Calculated properties

* Pt2Zn (P63/mmc): HSE06 hybrid DFT formation energy from the elements -0.44 eV atom⁻¹
* Li2Ta2Se3S (P3m1): PET-OMAD-S (machine-learned potential) formation energy from the elements -1.13 eV atom⁻¹
* Ga$_2$IrBa (Cmcm, orthorhombic): DFT (PBEsol) formation energy from the elements -0.50 eV atom⁻¹
* IrPtW$_2$Mo$_3$Ti (Pm, monoclinic): PET-OMat-S (machine-learned potential) formation energy from the elements -0.19 eV atom⁻¹
* C$_{16}$H$_4$F$_6$N$_2$S$_2$ (P-1, triclinic): rVV10 formation energy from the elements -0.39 eV atom⁻¹
* KO$_2$Cl (Cmcm, orthorhombic): r2SCAN meta-GGA formation energy from the elements -0.80 eV atom⁻¹
* CrAl2S4 (P-1): HSE06 hybrid DFT (remark: doubtful: it includes the strain energy of another functional's geometry) formation energy from the elements -1.13 eV atom⁻¹
* Sn$_2$GeZnSe$_4$ (Pm, monoclinic): DFT-LDA (remark: doubtful: it includes the strain energy of another functional's geometry) formation energy from the elements -0.35 eV atom⁻¹
* wurtsalt ZrZnN$_2$ (P3m1, trigonal): RPA@r2SCAN formation energy from the elements -1.04 eV atom⁻¹
* Ta4Ti5 (I4/mmm): DFT (PBEsol) formation energy from the elements 0.08 eV atom⁻¹
* Ga$_4$Cd$_3$NiCa$_2$ (P-4m2, tetragonal): DFT (PBEsol) formation energy from the elements -0.25 eV atom⁻¹
* GeSeTe (P1, triclinic): rev-vdW-DF2 formation energy from the elements -0.06 eV atom⁻¹
* SnS (Pmn2$_1$, orthorhombic): r2SCAN+rVV10 formation energy from the elements -0.47 eV atom⁻¹ [measured: SnS (herzenbergite, Pnma): formation enthalpy -24 kcal/mol]
* Re$_5$V$_4$ (I4/mmm, tetragonal): PET-OMat-S (machine-learned potential) formation energy from the elements -0.26 eV atom⁻¹
* FeZn6 (Fm-3m), spins ferromagnetic: r2SCAN meta-GGA formation energy from the elements 0.02 eV atom⁻¹
* AuAg4 (I4/mmm): r2SCAN meta-GGA formation energy from the elements -0.03 eV atom⁻¹
* Ti$_2$Hf$_2$Si$_3$ (C2/m, monoclinic): r2SCAN meta-GGA formation energy from the elements -0.58 eV atom⁻¹
* Au$_3$AgPd$_2$Cr$_2$ (Fmmm, orthorhombic): DFT-LDA (remark: doubtful: it includes the strain energy of another functional's geometry) formation energy from the elements 0.13 eV atom⁻¹
* Zn$_4$SbP$_3$Cl$_4$ (Cm, monoclinic): GAM (remark: doubtful: it includes the strain energy of another functional's geometry) formation energy from the elements -0.57 eV atom⁻¹
* WNb$_4$Se$_{10}$ (R3m, rhombohedral): r2SCAN+rVV10 formation energy from the elements -0.91 eV atom⁻¹
* Mn$_6$LuSe$_8$ (Fm-3m, cubic): HSE06 hybrid DFT (remark: not the ground state) formation energy from the elements -0.85 eV atom⁻¹
* Sr4OSe3 (P4/mmm): DFT (PBEsol) formation energy from the elements -2.09 eV atom⁻¹
* ordered Ir$_3$Sn$_{0.5}$Ge$_{0.5}$ (P4/nbm, tetragonal): DFT (PBEsol) formation energy from the elements -0.01 eV atom⁻¹
* Hf2TaPtS8 (P3m1): HSE06 hybrid DFT (remark: doubtful: it includes the strain energy of another functional's geometry) formation energy from the elements -1.24 eV atom⁻¹